First-principles data

monoclinic In4AlGaF12 (C2/m) by GGA-PBEsol (remark: doubtful: the cell and its end members may not have kept one structure) → ΔH_mix relative to In2AlF6 (C2/m) and In2GaF6 (C2/m) -0.250 meV atom⁻¹